* NpNi4Hg (F-43m): r²SCAN states at the Fermi level 0.46 per eV per atom
* K8As2Se (Immm): r2SCAN+rVV10 electron effective mass 0.22 m_e
* RuSrTeO6 (P312): HSE06 calculated least direct gap 2.00 eV
* MnAgLa2Se5 (Cmcm): r²SCAN plasma frequency 1.53 eV, rms Fermi velocity 2.82 ×10⁵ m/s, resistivity times mean free path 64.8 ×10⁻¹⁶ Ω m², lowest plasma frequency 1.04 eV, highest plasma frequency 2.00 eV, resistivity times mean free path along best axis 41.1 ×10⁻¹⁶ Ω m²